{"compound": "CaGePd2Si", "space_group": "I4mm", "method": "DFT-r2SCAN", "E_f [eV per atom]": -0.8}
{"compound": "Fr2H5N", "space_group": "Cm", "method": "DFT-r2SCAN", "E_f [eV per atom]": -0.2}
{"compound": "CaZrRuO6", "space_group": "P-31c", "method": "DFT-r2SCAN", "E_f [eV per atom]": -2.3}
{"compound": "BaBiF2Sr", "space_group": "I4mm", "method": "r2SCAN+rVV10", "E_f [eV per atom]": -3.0}
{"compound": "Br3ClPu2", "space_group": "C2/m", "method": "r2SCAN+rVV10", "E_f [eV per atom]": -1.9}
{"compound": "AlAuZr", "space_group": "P-6m2", "method": "DFT-r2SCAN", "E_f [eV per atom]": -0.7}
{"compound": "Br6CrK2Tl", "space_group": "P21/c", "method": "r2SCAN+U+rVV10", "E_f [eV per atom]": -1.4}
{"compound": "Cu3FeHf4", "space_group": "Pmmm", "method": "DFT-r2SCAN", "E_f [eV per atom]": -0.1}